Computed values

IrPS (Pmn21)
functional: r2SCAN
remark: doubtful: it includes the strain energy of another functional's geometry
formation energy from the elements: -0.8 eV/atom